Computed values

According to DFT (r2SCAN), Pd₅TlP (space group P4/mmm, tetragonal) has an electron-phonon interaction constant λel-ph of 0.13, a percentage of the electron-phonon coupling constant λ from the three lowest branches of 31 %, a superconducting transition temperature of 0.00 K, a superconducting Tc from anisotropic theory of 0.00 K, a Sommerfeld constant γ including the electron-phonon factor (1 + λ) of 2.6 mJ/(K² mol of formula units) and an electronic density of states N(EF) for both spin directions of 0.14 per eV per atom.
At the r2SCAN + spin-orbit coupling level, CuH (space group P63mc) (remark: The undoped crystal's own electrons and holes change the coefficient by 10 μV/K or more up to 10¹⁸ per cm³ at 600 K and up to 10¹⁹ at 900 K, and the second set's often at heavier doping and lower temperature too. Those values hang on the gap, and on giving electrons and holes the same relaxation time. r2SCAN usually makes a gap too narrow. HSE06 gives these bands a gap of 1.46 eV) shows an undoped electrical conductivity over relaxation time at 600 K of 0.012 ×10¹⁸ per Ω m s and an undoped electrical conductivity over relaxation time at 900 K of 0.23 ×10¹⁸ per Ω m s.
At the r2SCAN+U level, ScInW2O8 (space group P-3m1) shows a static dielectric constant of 24.7.
According to r2SCAN + spin-orbit coupling, p-type transport in Nb₂Co₂GaSb (space group I4̄2d, tetragonal) (remark: The undoped crystal's own electrons and holes change the coefficient by 10 μV/K or more up to 10¹⁹ per cm³ at 900 K, and the second set's often at heavier doping and lower temperature too. Those values hang on the gap, and on giving electrons and holes the same relaxation time. HSE06 gives these bands a gap of 1.22 eV) has a maximum S²σ/τ at room temperature of 27 ×10¹⁰ W/(m K² s), a maximum S²σ/τ at 600 K of 55 ×10¹⁰ W/(m K² s) and a maximum S²σ/τ at 900 K of 69 ×10¹⁰ W/(m K² s).